{"formula": "Ru4Ag2CuNi5", "sg": "Cm", "case": "Cm order with 33% unlike pairs", "xc": "DFT-HSE06", "largest spin moment on one atom [μB]": 1.985}
{"formula": "orthorhombic Sr₂Pd₂Ag", "sg": "Immm", "xc": "DFT-PBEsol", "remark": "without LO-TO splitting", "highest zone-center phonon [cm⁻¹]": 170}
{"formula": "cubic RhBiSe", "sg": "P2₁3", "xc": "DFT-HSE06", "volume [Å³ per atom]": 20.8}
{"formula": "tetragonal KNaMnH₆", "sg": "P4/nmm", "xc": "DFT-PBEsol", "remark": "doubtful", "hole mass (harmonic mean over directions) [m_e]": 2.063}
{"formula": "Zn7S3Te4", "sg": "R3m", "xc": "Stillinger-Weber (force field)", "bulk modulus [GPa]": 92}
{"formula": "tetragonal Ta₂VPd₉", "sg": "P4/mmm", "xc": "SevenNet-l3i5 (machine-learned potential)", "volume [Å³ per atom]": 15.3}
{"formula": "La4Rh4InPb", "sg": "C2/m", "case": "on the lattice of La4Rh4InGa", "xc": "DFT-r2SCAN", "mean distance to the nearest neighbour [Å]": 2.763, "mean distance from the Pb site to its 4 nearest neighbours [Å]": 2.774}
{"formula": "orthorhombic NbMoIr₂Co₄", "sg": "Cmmm", "xc": "DFT-PBEsol", "volume [Å³ per atom]": 12.4}
{"formula": "cubic Ru₇Cu", "sg": "Fm3̄m", "xc": "DFT-r2SCAN", "density of states within about 0.2 eV of the Fermi level [states/eV per atom]": 1.250}
{"formula": "Ni3Rh3Al2", "sg": "Pmmm", "xc": "optB88-vdW", "density of states within about 0.2 eV of the Fermi level [states/eV per atom]": 1.036, "spin polarisation near the Fermi level [%]": -11.06, "largest spin moment on one atom [μB]": 0.275}
{"formula": "triclinic Hf₃PtSe₈", "sg": "P1̄", "case": "atomic ordering with P1̄ symmetry", "xc": "rev-vdW-DF2", "volume [Å³ per atom]": 24.1}
{"formula": "cubic Cs₂LiBiCl₆", "sg": "Fm3̄m", "xc": "PET-OMAD-S (machine-learned potential)", "volume [Å³ per atom]": 28.8}
{"formula": "rhombohedral MgHg₅Se₆", "sg": "R32", "xc": "LAK", "formation energy [eV per atom]": -0.20}
{"formula": "tetragonal LuAgP₂", "sg": "P4/nmm", "xc": "MACE-MPA-0 (machine-learned potential)", "formation energy [eV per atom]": -0.69}
{"formula": "Co3CuPtNi3", "sg": "Fmmm", "xc": "DFT-PBEsol", "formation energy [eV per atom]": 0.02}
{"formula": "trigonal CsCaBiBr₆", "sg": "P3̄1c", "xc": "PET-MAD-S 1.6 (machine-learned potential)", "formation energy [eV per atom]": -1.75}
{"formula": "trigonal SrCaCu₂As₂", "sg": "P3̄m1", "case": "uniaxial ε_[0001] = +1.5%, ε⊥ = 0", "xc": "DFT-r2SCAN", "energy relative to the unstrained cell [meV/atom]": 1.105, "uniaxial stress, positive in tension [GPa]": 1.355}
{"formula": "trigonal V₂PdAuS₄", "sg": "P312", "case": "-0.5% [0001] uniaxial strain", "xc": "DFT-r2SCAN", "volume [Å³ per atom]": 16.3}
{"formula": "rhombohedral La₂Co₂Ge", "sg": "R3̄m", "xc": "MACE-MPA-0 (machine-learned potential)", "lowest optical phonon at the zone centre (negative if imaginary) [cm⁻¹]": 61.46}
{"formula": "tetragonal MoAg₄", "sg": "I4/mmm", "xc": "DFT-PBEsol", "calculated band gap [eV]": 0.00}
{"formula": "Pt3Si", "sg": "C2/m", "xc": "DFT-r2SCAN", "shortest distance from Si to its first shell of neighbours [Å]": 2.341, "longest distance from Si to its first shell of neighbours [Å]": 2.513}
{"formula": "Ba2CoUO6", "sg": "Fm-3m", "xc": "PBEsol+SOC", "remark": "doubtful", "density of states within about 0.2 eV of the Fermi level [states/eV per atom]": 0.570}
{"formula": "orthorhombic Mo₂InGaO₈", "sg": "Imm2", "xc": "PBEsol+DMFT", "largest lasting moment of a d shell in the paramagnet [μB]": 1.381, "largest instantaneous moment of a d shell [μB]": 1.966}
{"formula": "triclinic Mg₂V₂O₇", "sg": "P1̄", "xc": "HISS", "calculated smallest direct gap [eV]": 5.413, "hole mass (harmonic mean over directions) [m_e]": 2.988}
{"formula": "cubic Ag₃PO₄", "sg": "P4̄3n", "case": "biaxial ε∥ = +0.75%, (001) plane", "xc": "DFT-HSE06", "calculated band gap [eV]": 1.78}
{"formula": "trigonal Ga₂Al₄As₃Bi₃", "sg": "P3m1", "case": "lattice parameters set to Ga₂Al₄As₃Sb₃ values", "xc": "DFT-r2SCAN", "reflectance at 589 nm [%]": 37.74, "refractive index at 589 nm": 4.056, "extinction coefficient at 589 nm": 0.704, "refractive index at 193 nm": 1.118, "extinction coefficient at 193 nm": 2.512}
{"formula": "Mg2SnS4", "sg": "I-42m", "case": "+2.4% biaxial strain in the (100) plane", "experiment": "unstrained Mg2SnS4 (orthorhombic, Pnma): band gap = 2.05 eV (approximate)", "xc": "B1WC", "calculated band gap [eV]": 3.55}
{"formula": "TeS2", "sg": "P41212", "xc": "DFT-PBEsol", "onset of strong absorption (10 per μm) [eV]": 1.255, "reflectance at 589 nm [%]": 52.38, "refractive index at 589 nm": 4.833, "extinction coefficient at 589 nm": 2.564, "refractive index at 193 nm": 1.264, "extinction coefficient at 193 nm": 1.262}
{"formula": "tetragonal Sr₃Ga₂Cu₂O₅Se₂", "sg": "I4/mmm", "case": "+1% [100] uniaxial strain", "xc": "DFT-r2SCAN", "lattice constant c [Å]": 27.32, "density [g/cm³]": 6.046, "mean distance to the nearest neighbour [Å]": 2.237, "shortest distance from Se to its first shell of neighbours [Å]": 2.487, "longest distance from Se to its first shell of neighbours [Å]": 2.498, "mean transverse strain [%]": -0.364}
{"formula": "3R-WS2", "sg": "R3m", "experiment": "optical gap = 2.07 eV (3R)", "xc": "SG4", "calculated band gap [eV]": 1.14}
{"formula": "Ba5Bi2OTe", "sg": "P4/mmm", "xc": "DFT-PBEsol", "electron effective mass [electron masses]": 0.16}
{"formula": "orthorhombic CsRb₃Pb₂Sb₄", "sg": "Amm2", "xc": "TASK", "remark": "doubtful", "density of states within about 0.2 eV of the Fermi level [states/eV per atom]": 0.775}